Calculated properties

Ge migration along the Σ5 (210)[001] symmetric tilt grain boundary in fcc Rh | DFT (PBEsol) (remark: the same calculation in r2SCAN missed its lab check) | substitutional germanium energy relative to the most stable germanium state there 0.00 eV | energy of the Ge–vacancy complex on Rh sites above the most stable Ge configuration there 1.25 eV | excess energy of interstitial or interstitialcy Ge over the most favorable Ge state there 0.61 eV